First-principles data

- Y2Ti3O9 in Pnma, No. 62: HSE06, with a core hole and no reference mean O 1s binding energy with a core hole in HSE06 526.24 eV
- BaZnO2 in P3_121, No. 152: HSE06, with a core hole and no reference mean O 1s binding energy with a core hole in HSE06 526.44 eV